{"formula": "SiH2Cl2 on an a-Ta2O5 surface with an OH density of 4.7 nm⁻²", "case": "coverage 0.79 per nm², intact", "xc": "r²SCAN+rVV10", "remark": "not checked against measurements; one small patch, and a learned potential made the glass; the surface is metastable, as it has a lower form; at best metastable, as a reacted form is lower in r2SCAN+rVV10", "E_ads (negative for stable adsorption) [eV]": -0.95}
{"formula": "originally bare Cu2O(111) in which 2.4 O per nm² were replaced by 2 Cl apiece", "case": "1.24 nm² cell", "xc": "r²SCAN+rVV10", "remark": "a rebuilt layer, which a real surface needn't reach", "mean Bader charge before modification of surface Cu bonded to 1 Cl of the added atoms [e]": 0.53, "mean Bader charge of surface Cu bonded to 1 added Cl, after modification [e]": 0.55, "mean length of the intact back bonds to Cu, O before the modification (surface Cu bonded to 1 Cl of the added atoms) [Å]": 2.424, "mean length of the intact back bonds to Cu, O after the modification (surface Cu bonded to 1 Cl of the added atoms) [Å]": 2.535}
{"formula": "ordered monolayer of NbOI2-type NbOClI with alternating Cl and I bridges whose metals pair up across Cl", "case": "uniform polarization reversal at fixed lattice", "xc": "PBEsol", "remark": "not checked against measurements", "barrier to ferroelectric switching [meV per 8-atom cell]": 3.13}
{"formula": "α-PdCl2(110)", "case": "reaction Pd* + 2 Cl* + HBr(g) → Pd vacancy + PdClBr(g) + HCl(g) at a top Pd atom (originally bonded to 4 Cl), 1.55 nm² cell", "xc": "RPBE//r²SCAN+rVV10", "remark": "r2SCAN+rVV10 missed its lab check on which materials etch; another spin state is close in energy", "net reaction energy per atom removed [eV]": 2.07}